Calculated properties

Q: What does ωB97X-D3(BJ) give for the gas-phase abstraction MoO2Cl2 + CH3 → MoO2Cl + CH3Cl?
A: The reaction entropy at 298 K and 1 bar is 22.3 J/(mol K) and the zero-point contribution to the reaction enthalpy is 15.7 kJ/mol.

Q: What does r2SCAN+rVV10 give for H2 adsorbed on a full inhibitor layer of bis(dimethylamino)dimethylsilane (bound by SiMe2(NMe2)2 → SiC6H17N2* + ½ H2; 1.9 per nm²) on bare ruthenium(0001) (in-plane cell area 1.57 nm²) (remark: this method missed its lab check on layers' densities and losses; the reference surface relaxed to a lower form)?
A: The molecular adsorption energy (negative if bound) is -0.06 eV.

Q: What does r2SCAN give for a freestanding 1.05 nm thick membrane with (110) surface orientation, made of ruthenium aluminide (space group Pm-3m, cubic) (number of atomic layers: 5, T: 300 K, transport axis: [1-10]) (remark: not checked against measurements; magnetic here, unlike the bulk, perhaps spuriously; functionals differ widely on its moments)?
A: The ballistic conductance per width (Fermi level shifted by -0.2 eV) is 13.9 G₀/nm, the ballistic conductance per width (Fermi level shifted by -0.1 eV) is 13.0 G₀/nm, the ballistic conductance per width (Fermi level shifted by +0.1 eV) is 10.9 G₀/nm and the ballistic conductance per width (Fermi level shifted by +0.2 eV) is 9.22 G₀/nm.

Task: estimate the DD-RSH-CAM result for a Mn_Ga center in wurtzite gallium(III) nitride (remark: this method missed its lab check on levels).
Answer: emission width at 300 K (electron capture at charge 0) 0.55 eV

Q: What does scalar-relativistic MP2 give for an isolated neutral Na–Cd atom pair (lowest-lying state found, measured from the free-atom dissociation limit) (remark: not checked against measurements)?
A: The interaction energy (1.1 Å apart) is 62.31 eV, the interaction energy (1.2 Å apart) is 40.40 eV, the interaction energy (1.3 Å apart) is 26.71 eV, the interaction energy (1.4 Å apart) is 18.05 eV, the interaction energy (1.5 Å apart) is 12.48 eV and the interaction energy (1.6 Å apart) is 8.818 eV.

Q: What does r2SCAN give for an O atom (bonded to 1 In and 2 Ga; 3.94 Å from the defect) at an O vacancy (charge 0; the missing O was bonded to 2 In and 2 Ga; nearest metals In at 2.1 Å, In at 2.1 Å, Ga at 2.1 Å, Ga at 2.4 Å and In at 3.5 Å) in amorphous In-Ga-Zn-O (In:Ga:Zn = 3:2:1) (remark: such values missed their lab check; a learned potential made the glass)?
A: The quadrupole coupling C_Q of ¹⁷O is 2.92 MHz and the field-gradient asymmetry η is 0.43.

Q: What does r2SCAN give for Σ5 (210)[001] STGB self-diffusion in fcc Cu (remark: this method missed its lab check)?
A: The formation energy of the Cu vacancy is 0.45 eV and the formation energy of the Cu self-interstitial is 0.30 eV.

Task: estimate the r2SCAN+rVV10 result for an F atom (bonded to B, and to Mo of the surface) of intact adsorbed BF3 on Mo(110) with one threefold-site O atom per two top-layer Mo atoms (2×1 periodicity) (adsorbate coverage of 0.89 per nm²).
Answer: bond length F-B 1.49 Å, bond length F-Mo (to the surface) 2.22 Å and height above the adsorbate-free surface's top heavy atom 1.1 Å